DFT results

DFT (PBEsol) run on Ga4Al2P5Sb (Cm), -1.6% biaxial strain in the (010) plane finished: longest P bond length in the first coordination shell = 2.395 Å, out-of-plane strain ε_⊥ for the (010) orientation = 1.006 %
DFT (PBE) run on Nb₂AsP₃ (Cm), -2.25% strain applied along the [001] axis finished: longest P bond length in the first coordination shell = 3.009 Å, mean ε_trans = 0.536 %
DFT (PBEsol) run on β-ZnP₂O₆, -0.5% strain applied along the [010] axis finished: longest P bond length in the first coordination shell = 1.616 Å, mean ε_trans = 0.106 %
DFT (PBE) run on Ga3AlP3As (Amm2) finished: longest P bond length in the first coordination shell = 2.411 Å
DFT (PBE) run on ZnMnPI (Cm), +2.25% biaxial strain parallel to (010) finished: longest P bond length in the first coordination shell = 2.424 Å, out-of-plane strain ε_⊥ for the (010) orientation = -1.262 %
DFT (PBEsol) run on Ir₂RuSc₃P₃ (Amm2), +2% biaxial strain parallel to (010) finished: longest P bond length in the first coordination shell = 2.747 Å, out-of-plane strain ε_⊥ for the (010) orientation = -1.334 %
DFT (PBEsol) run on In₄PAs₂Sb (Pm), -1.5% biaxial strain parallel to (001) finished: longest P bond length in the first coordination shell = 2.591 Å, out-of-plane strain ε_⊥ for the (001) orientation = 0.963 %
DFT (PBEsol) run on Fe₄Ba₂P₃Br₃ (Amm2), -3% strain applied along the [100] axis finished: longest P bond length in the first coordination shell = 2.352 Å, mean ε_trans = 1.153 %
DFT (PBE) run on Ge₃N₂P₂ (Pm), +1% biaxial strain parallel to (001) finished: longest P bond length in the first coordination shell = 2.650 Å, out-of-plane strain ε_⊥ for the (001) orientation = -0.972 %
r2SCAN+D3(BJ) run on PAsO₄ (Pnma) finished: longest P bond length in the first coordination shell = 1.568 Å
DFT (PBE) run on In₇P₆As (Imm2), -1.5% strain applied along the [001] axis finished: longest P bond length in the first coordination shell = 2.583 Å, mean ε_trans = 0.527 %
DFT (PBEsol) run on Al₃P₂As (Imm2), -0.75% strain applied along the [001] axis finished: longest P bond length in the first coordination shell = 2.377 Å, mean ε_trans = 0.257 %
DFT (PBEsol) run on Al₅In₂AsSb₄P₂ (Cm), +1% strain applied along the [100] axis finished: longest P bond length in the first coordination shell = 2.584 Å, mean ε_trans = -0.322 %
rev-vdW-DF2 run on PbGePBr (Pmn2₁), +1% biaxial strain parallel to (010) finished: longest P bond length in the first coordination shell = 2.464 Å, out-of-plane strain ε_⊥ for the (010) orientation = -0.711 %
DFT (PBEsol) run on Ga6P2AsSb3 (Pm), -2.4% biaxial strain in the (001) plane finished: longest P bond length in the first coordination shell = 2.413 Å, out-of-plane strain ε_⊥ for the (001) orientation = 1.194 %
DFT (PBEsol) run on Al₃Ga₂InP₆ (Cm), -0.8% strain applied along the [001] axis finished: longest P bond length in the first coordination shell = 2.527 Å, mean ε_trans = 0.270 %
DFT (r2SCAN) run on Ta₂AsP (Imm2) finished: longest P bond length in the first coordination shell = 2.558 Å
DFT (PBE) run on InP₃O₉ (Cc), -0.8% biaxial strain parallel to (001) finished: longest P bond length in the first coordination shell = 1.612 Å, out-of-plane strain ε_⊥ for the (001) orientation = 0.565 %
DFT (PBE) run on Ga6NP5 (C222), +2.4% biaxial strain in the (001) plane finished: longest P bond length in the first coordination shell = 2.422 Å, out-of-plane strain ε_⊥ for the (001) orientation = -2.081 %
DFT (PBEsol) run on In3GaP2As2 (Amm2) finished: longest P bond length in the first coordination shell = 2.553 Å
DFT (PBEsol) run on Cs₄PF (Pmn2₁), +3% biaxial strain parallel to (001) finished: longest P bond length in the first coordination shell = 3.733 Å, out-of-plane strain ε_⊥ for the (001) orientation = -2.034 %
PBE+D3(BJ) run on Ti₂Cd₂P₃Cl₃ (C2/m), under 4.5 GPa pressure finished: longest P bond length in the first coordination shell = 2.632 Å, volumetric strain = -8.953 %
DFT (PBEsol) run on ZnPdP₄ (Pc), -1% strain applied along the [001] axis finished: longest P bond length in the first coordination shell = 2.428 Å, mean ε_trans = 0.260 %
DFT (LDA) run on In2GaP3 (Imm2), +0.75% uniaxial strain along [100] finished: longest P bond length in the first coordination shell = 2.526 Å, mean ε_trans = -0.198 %
DFT (PBE) run on In₂Sr₄PN (Amm2), +2% strain applied along the [100] axis finished: longest P bond length in the first coordination shell = 2.985 Å, mean ε_trans = -0.589 %
DFT (PBEsol) run on yavapaiite-type BaGeP₂O₈, -3% strain applied along the [100] axis finished: longest P bond length in the first coordination shell = 1.564 Å, mean ε_trans = 0.415 %
DFT (PBEsol) run on Ge₂NPO (Cc), +3.6% biaxial strain parallel to (001) finished: longest P bond length in the first coordination shell = 2.324 Å, out-of-plane strain ε_⊥ for the (001) orientation = -0.670 %
DFT (PBEsol) run on AlInPAs (Pmm2) finished: longest P bond length in the first coordination shell = 2.539 Å
DFT (PBEsol) run on NbTaAsP (Imm2), -3% biaxial strain parallel to (010) finished: longest P bond length in the first coordination shell = 2.533 Å, out-of-plane strain ε_⊥ for the (010) orientation = 3.028 %
DFT (PBE) run on Al₃GaP₂As₂ (Pm), +1% biaxial strain parallel to (001) finished: longest P bond length in the first coordination shell = 2.430 Å, out-of-plane strain ε_⊥ for the (001) orientation = -0.542 %
DFT (PBEsol) run on AlGa₂In₂P₅ (Cm), +2% biaxial strain parallel to (010) finished: longest P bond length in the first coordination shell = 2.582 Å, out-of-plane strain ε_⊥ for the (010) orientation = -1.163 %
DFT (PBE) run on beta-Li₃PO₄ (Pmn2₁), +0.75% biaxial strain parallel to (100) finished: longest P bond length in the first coordination shell = 1.563 Å, out-of-plane strain ε_⊥ for the (100) orientation = -0.536 %